surface reaction RhCl(CO)2_ads → Rh(CO)2_ads + Cl_ads on single-crystal Rh(111) by harmonic transition-state theory on optB88-vdW//rev-vdW-DF2 (remark: the same calculation in rev-vdW-DF2 missed its lab check on barriers) -> log₁₀ of the forward rate constant k_f (s⁻¹) at 200 °C 10.1, log₁₀ of the forward rate constant k_f (s⁻¹) at 300 °C 10.5, log₁₀ of the forward rate constant k_f (s⁻¹) at 400 °C 10.8, base-10 logarithm of the per-site reverse rate constant in s⁻¹ at 300 °C and unit coverages 9.7, log₁₀ of the surface reaction probability per collision from the gas phase at 300 °C 0.0
breakdown of CCHCHCC already adsorbed on molybdenum (111) into CHCC* and CHC* by harmonic transition-state theory on rev-vdW-DF2 (remark: this method missed its lab check on barriers; a much lower path may exist) -> log₁₀ of the forward rate constant k_f (s⁻¹) at 200 °C 2.0, log₁₀ of the forward rate constant k_f (s⁻¹) at 300 °C 4.1, log₁₀ of the forward rate constant k_f (s⁻¹) at 400 °C 5.5, base-10 logarithm of the per-site reverse rate constant in s⁻¹ at 300 °C and unit coverages -0.6
*Al(C2H5)3Cl → *Al(C2H5)3 + *Cl on the Al/Co-terminated CoAl(110) facet by harmonic transition-state theory on rev-vdW-DF2 (remark: this method missed its lab check on barriers) -> log₁₀ of the forward rate constant k_f (s⁻¹) at 200 °C 11.7, log₁₀ of the forward rate constant k_f (s⁻¹) at 300 °C 11.8, log₁₀ of the forward rate constant k_f (s⁻¹) at 400 °C 11.9, base-10 logarithm of the per-site reverse rate constant in s⁻¹ at 300 °C and unit coverages 6.7
the reaction CH3CH2CH2* → CH3CH2CH* + H* on Si-terminated IrSi(011) (axes b < a < c) by harmonic transition-state theory on optB88-vdW//rev-vdW-DF2 (remark: the same calculation in rev-vdW-DF2 missed its lab check on barriers) -> log₁₀ of the forward rate constant k_f (s⁻¹) at 200 °C 2.3, log₁₀ of the forward rate constant k_f (s⁻¹) at 300 °C 4.2, log₁₀ of the forward rate constant k_f (s⁻¹) at 400 °C 5.5, base-10 logarithm of the per-site reverse rate constant in s⁻¹ at 300 °C and unit coverages 9.6
surface step Al(CH3)3F* + RhF5* → Al(CH3)2F* + Rh(CH3)F5* on the Al/Rh-terminated (110) face of RhAl by harmonic transition-state theory on optB88-vdW//rev-vdW-DF2 (remark: the same calculation in rev-vdW-DF2 missed its lab check on barriers; only an estimate, as no saddle converged; further bonds break past the saddle) -> log10(k_f/s⁻¹) at 200 °C, per site at unit coverages -3.4, log10(k_f/s⁻¹) at 300 °C, per site at unit coverages -0.6, log10(k_f/s⁻¹) at 400 °C, per site at unit coverages 1.4, base-10 logarithm of the per-site reverse rate constant in s⁻¹ at 300 °C and unit coverages 7.0
the reaction SiCl2CH3* → SiClCH3* + Cl* on Si-terminated ZrSi2(021) (axes c < a < b) by harmonic transition-state theory on rev-vdW-DF2 (remark: this method missed its lab check on barriers; the barrier may be too low, as DFT didn't follow the whole path) -> log₁₀ of the forward rate constant k_f (s⁻¹) at 200 °C 8.5, log₁₀ of the forward rate constant k_f (s⁻¹) at 300 °C 9.2, log₁₀ of the forward rate constant k_f (s⁻¹) at 400 °C 9.7, base-10 logarithm of the per-site reverse rate constant in s⁻¹ at 300 °C and unit coverages 4.3
reaction Rh(acac)3* → Rh(CH3C(O)CHC(CH2)O)(acac)2* + H* on Si-terminated MnP-type RhSi(011) (axes b < a < c), acac: acetylacetonate by harmonic transition-state theory on rev-vdW-DF2 (remark: this method missed its lab check on barriers; the barrier may be too low, as DFT didn't follow the whole path) -> log₁₀ of the forward rate constant k_f (s⁻¹) at 200 °C 5.1, log₁₀ of the forward rate constant k_f (s⁻¹) at 300 °C 6.4, log₁₀ of the forward rate constant k_f (s⁻¹) at 400 °C 7.3, base-10 logarithm of the per-site reverse rate constant in s⁻¹ at 300 °C and unit coverages -12.0, log₁₀ of the surface reaction probability per collision from the gas phase at 300 °C -0.3
*Al(C2H5)Cl → *Al(C2H5) + *Cl on the Al/Ir-terminated IrAl(110) facet by harmonic transition-state theory on rev-vdW-DF2 (remark: this method missed its lab check on barriers) -> log₁₀ of the forward rate constant k_f (s⁻¹) at 200 °C 10.6, log₁₀ of the forward rate constant k_f (s⁻¹) at 300 °C 11.0, log₁₀ of the forward rate constant k_f (s⁻¹) at 400 °C 11.3, base-10 logarithm of the per-site reverse rate constant in s⁻¹ at 300 °C and unit coverages 11.7
OH* dissociation to H* and O* on the Si-terminated (112) surface of tetragonal MoSi2 by harmonic transition-state theory on RPBE//rev-vdW-DF2 (remark: the surface itself rearranges) -> log₁₀ of the forward rate constant k_f (s⁻¹) at 200 °C -4.4, log₁₀ of the forward rate constant k_f (s⁻¹) at 300 °C -1.5, log₁₀ of the forward rate constant k_f (s⁻¹) at 400 °C 0.6, base-10 logarithm of the per-site reverse rate constant in s⁻¹ at 300 °C and unit coverages -0.2
SiHF2_ads → SiHF_ads + F_ads on silicon-terminated NbSi2(10-12) by harmonic transition-state theory on r2SCAN+rVV10//rev-vdW-DF2 (remark: the same calculation in rev-vdW-DF2 missed its lab check on barriers) -> log₁₀ of the forward rate constant k_f (s⁻¹) at 200 °C 8.5, log₁₀ of the forward rate constant k_f (s⁻¹) at 300 °C 9.2, log₁₀ of the forward rate constant k_f (s⁻¹) at 400 °C 9.7
surface reaction CCHCH2CHCCH2CH2CHO_ads → CCHCH2CHCCH2CH2CO_ads + H_ads on single-crystal Ir(111) by harmonic transition-state theory on optB88-vdW//rev-vdW-DF2 (remark: the same calculation in rev-vdW-DF2 missed its lab check on barriers) -> log₁₀ of the forward rate constant k_f (s⁻¹) at 200 °C 12.0, log₁₀ of the forward rate constant k_f (s⁻¹) at 300 °C 12.2, log₁₀ of the forward rate constant k_f (s⁻¹) at 400 °C 12.4, base-10 logarithm of the per-site reverse rate constant in s⁻¹ at 300 °C and unit coverages 3.9
elementary step WF3* + * → WF2* + F* on tetragonal WSi2(112) with Si termination by harmonic transition-state theory on r2SCAN+rVV10//rev-vdW-DF2 (remark: the same calculation in rev-vdW-DF2 missed its lab check on barriers; further bonds break past the saddle) -> log₁₀ of the forward rate constant k_f (s⁻¹) at 200 °C 12.1, log₁₀ of the forward rate constant k_f (s⁻¹) at 300 °C 12.2, log₁₀ of the forward rate constant k_f (s⁻¹) at 400 °C 12.3, base-10 logarithm of the per-site reverse rate constant in s⁻¹ at 300 °C and unit coverages -0.7
the reaction Al(CH3)* + H* → Al* + CH4* on Ru(10-11) by harmonic transition-state theory on RPBE//rev-vdW-DF2 (remark: a lower path, on which other bonds change too, may exist) -> log10(k_f/s⁻¹) at 200 °C, per site at unit coverages -6.2, log10(k_f/s⁻¹) at 300 °C, per site at unit coverages -2.8, log10(k_f/s⁻¹) at 400 °C, per site at unit coverages -0.5, base-10 logarithm of the per-site reverse rate constant in s⁻¹ at 300 °C and unit coverages 2.1
the reaction CH3CH* → CH3C* + H* on Co/Si-terminated CoSi2(110) by harmonic transition-state theory on r2SCAN+rVV10//rev-vdW-DF2 (remark: the same calculation in rev-vdW-DF2 missed its lab check on barriers; a much lower path may exist) -> log₁₀ of the forward rate constant k_f (s⁻¹) at 200 °C -0.6, log₁₀ of the forward rate constant k_f (s⁻¹) at 300 °C 1.8, log₁₀ of the forward rate constant k_f (s⁻¹) at 400 °C 3.5, base-10 logarithm of the per-site reverse rate constant in s⁻¹ at 300 °C and unit coverages 2.2
SiIOC(CH3)(CHC(CH3)(O))(ads) → SiOC(CH3)(CHC(CH3)(O))(ads) + I(ads) on NiSi(111) (Ni/Si-terminated) by harmonic transition-state theory on optB88-vdW//rev-vdW-DF2 (remark: the same calculation in rev-vdW-DF2 missed its lab check on barriers) -> log₁₀ of the forward rate constant k_f (s⁻¹) at 200 °C 7.4, log₁₀ of the forward rate constant k_f (s⁻¹) at 300 °C 8.3, log₁₀ of the forward rate constant k_f (s⁻¹) at 400 °C 9.0
reaction Mo(NH2)(Cp)* → MoCp(NH)* + H* on Mo/N-terminated β-Mo2N(001) by harmonic transition-state theory on optB88-vdW//rev-vdW-DF2 (remark: the same calculation in rev-vdW-DF2 missed its lab check on barriers) -> log₁₀ of the forward rate constant k_f (s⁻¹) at 200 °C 4.1, log₁₀ of the forward rate constant k_f (s⁻¹) at 300 °C 5.6, log₁₀ of the forward rate constant k_f (s⁻¹) at 400 °C 6.8, base-10 logarithm of the per-site reverse rate constant in s⁻¹ at 300 °C and unit coverages 0.9
the reaction Cu(acac)* → Cu(CH3C(O)CHC(CH2)O)* + H* on Cu(111), acac: acetylacetonate by harmonic transition-state theory on rev-vdW-DF2 (remark: this method missed its lab check on barriers) -> log₁₀ of the forward rate constant k_f (s⁻¹) at 200 °C 0.2, log₁₀ of the forward rate constant k_f (s⁻¹) at 300 °C 2.3, log₁₀ of the forward rate constant k_f (s⁻¹) at 400 °C 3.8, base-10 logarithm of the per-site reverse rate constant in s⁻¹ at 300 °C and unit coverages 7.6
NH3* → NH2* + H* on the N-terminated ε-TaN(10-11) surface by harmonic transition-state theory on RPBE//rev-vdW-DF2 -> log₁₀ of the forward rate constant k_f (s⁻¹) at 200 °C 3.7, log₁₀ of the forward rate constant k_f (s⁻¹) at 300 °C 5.2, log₁₀ of the forward rate constant k_f (s⁻¹) at 400 °C 6.2, base-10 logarithm of the per-site reverse rate constant in s⁻¹ at 300 °C and unit coverages -4.0, log₁₀ of the surface reaction probability per collision from the gas phase at 300 °C -0.7
surface reaction WHO2Cl(ads) + H(ads) → WO2Cl(ads) + H2(ads) on W(110) by harmonic transition-state theory on r2SCAN+rVV10//rev-vdW-DF2 (remark: the same calculation in rev-vdW-DF2 missed its lab check on barriers; probably too high; only an estimate, as no saddle converged) -> log10(k_f/s⁻¹) at 200 °C, per site at unit coverages -3.9, log10(k_f/s⁻¹) at 300 °C, per site at unit coverages -0.5, log10(k_f/s⁻¹) at 400 °C, per site at unit coverages 2.0, base-10 logarithm of the per-site reverse rate constant in s⁻¹ at 300 °C and unit coverages 3.5
breakup of surface-bound C2H6 into surface-bound C2H5 and H fragments on (021)-oriented, Si-terminated C49 TiSi2 (crystal axes chosen so that a < c < b) by harmonic transition-state theory on rev-vdW-DF2 (remark: this method missed its lab check on barriers) -> log₁₀ of the forward rate constant k_f (s⁻¹) at 200 °C -3.0, log₁₀ of the forward rate constant k_f (s⁻¹) at 300 °C -0.5, log₁₀ of the forward rate constant k_f (s⁻¹) at 400 °C 1.2, base-10 logarithm of the per-site reverse rate constant in s⁻¹ at 300 °C and unit coverages -3.6, log₁₀ of the surface reaction probability per collision from the gas phase at 300 °C -12.6
reaction Al(CH3CH(CH3)O)(N(CH3)2)2* → Al(CH3CH(CH3)O)(N(CH3)2)* + N(CH3)2* on Al-terminated Al3Ti(110) by harmonic transition-state theory on RPBE//rev-vdW-DF2 -> log₁₀ of the forward rate constant k_f (s⁻¹) at 200 °C 8.3, log₁₀ of the forward rate constant k_f (s⁻¹) at 300 °C 9.3, log₁₀ of the forward rate constant k_f (s⁻¹) at 400 °C 10.0, base-10 logarithm of the per-site reverse rate constant in s⁻¹ at 300 °C and unit coverages 4.6, log₁₀ of the surface reaction probability per collision from the gas phase at 300 °C -3.4
the reaction CH2N(CH)CHC* → CH2N(C)CHC* + H* on Ni-terminated δ-Ni2Si(100) (axes b < a < c) by harmonic transition-state theory on optB88-vdW//rev-vdW-DF2 (remark: the same calculation in rev-vdW-DF2 missed its lab check on barriers) -> log₁₀ of the forward rate constant k_f (s⁻¹) at 200 °C 5.8, log₁₀ of the forward rate constant k_f (s⁻¹) at 300 °C 7.1, log₁₀ of the forward rate constant k_f (s⁻¹) at 400 °C 8.0, base-10 logarithm of the per-site reverse rate constant in s⁻¹ at 300 °C and unit coverages 10.3
the reaction cyclo[CCCHCHCHCH]* → CCHCHCHCHC* on Ru/Si-terminated CsCl-type RuSi(110) by harmonic transition-state theory on optB88-vdW//rev-vdW-DF2 (remark: the same calculation in rev-vdW-DF2 missed its lab check on barriers) -> log₁₀ of the forward rate constant k_f (s⁻¹) at 200 °C 0.6, log₁₀ of the forward rate constant k_f (s⁻¹) at 300 °C 2.7, log₁₀ of the forward rate constant k_f (s⁻¹) at 400 °C 4.2, log10 of the reverse rate constant in s⁻¹ at 300 °C 8.7
dissociation of SiCl2N(C(CH3)(NCH3))(CH3)* into SiClN(C(CH3)(NCH3))(CH3)* and Cl* on Si-terminated NiSi2(111) by harmonic transition-state theory on optB88-vdW//rev-vdW-DF2 (remark: the same calculation in rev-vdW-DF2 missed its lab check on barriers) -> log₁₀ of the forward rate constant k_f (s⁻¹) at 200 °C 8.6, log₁₀ of the forward rate constant k_f (s⁻¹) at 300 °C 9.3, log₁₀ of the forward rate constant k_f (s⁻¹) at 400 °C 9.8, base-10 logarithm of the per-site reverse rate constant in s⁻¹ at 300 °C and unit coverages 7.1